Simulation summary

* Mo-substituted ZnO (P63mc, Zn-site dopant fraction 6.25%, dopant concentration 2.6×10²¹ cm⁻³), neutral dopants in a periodic supercell, undoped r2SCAN lattice parameters, without SOC: HSE06 on r2SCAN geometries (remark: not checked against measurements; its carriers are neither clearly free nor bound) atom-projected weight of Mo at the conduction band edge EC 3.1 %, conduction-band-edge spin splitting ΔEc (minority − majority) 0.213 eV
* Mo(CO) adsorbed on Mo(321) precovered with 10.8 N per nm², 1.11 nm² cell: optB88-vdW//rev-vdW-DF2 (remark: the same calculation in rev-vdW-DF2 missed its lab check on clean surfaces; the surface itself rearranges; the layer has a lower arrangement that the search missed; the search may have missed a lower arrangement of the layer) formation energy taking Mo(s), CH4(g), H2O(g) and H2(g) as the reference states 0.62 eV, adsorption energy relative to that on the clean surface (positive = destabilized) -0.23 eV
* Ni(PF3)4 adsorbed on Al/Ni-terminated NiAl(110) precovered with 4.9 Al(CH3) per nm², 1.64 nm² cell: rev-vdW-DF2 Ni–P bond length in the adsorbate 2.10 Å, F–P bond length in the adsorbate 1.58 Å
* orthorhombic-phase (100) Hf0.5Zr0.5O2 on top of a-SiO2, O vacancy (charge -2; 5.7 Å into the orthorhombic Hf0.5Zr0.5O2 from the interface; nearest its centre are Zr at 1.7 Å, Hf at 1.9 Å and Hf at 2.1 Å) in a stack: PBEsol on HSE06 geometries (remark: atoms' shifts narrowly missed their lab check; one small model of the interface; the alloy is an ordered stand-in) initial-state shift in the 3d binding energy of one zirconium atom caused by the defect centered 1.7 Å away -1.08 eV, initial-state shift in the 4f binding energy of one hafnium atom caused by the defect centered 1.9 Å away -0.40 eV, initial-state shift in the 4f binding energy of one hafnium atom caused by the defect centered 2.1 Å away -0.57 eV, initial-state contribution to the defect-induced O 1s binding-energy shift ΔEB of an individual atom 2.4 Å from the defect center (algebraically lower of 2 distinct shifts at that distance) -0.12 eV, initial-state O 1s core-level shift (CLS) in binding energy due to the defect for a single atom at 2.4 Å from its centre (higher in value of 2 inequivalent sites there) 0.32 eV, initial-state shift in the 1s binding energy of one oxygen atom caused by the defect centered 2.7 Å away -0.10 eV